Simulation summary

According to HSE06 hybrid DFT, Ag3Se2TaTe2 (F-43m, #216) has a theoretical minimum direct band gap of 2.30 eV and a theoretical E_gap with SO coupling of 2.00 eV.
At the r2SCAN meta-GGA level, Ba3O8 (Pmmm, #47) shows a volume per atom of 16.9 Å³ per atom.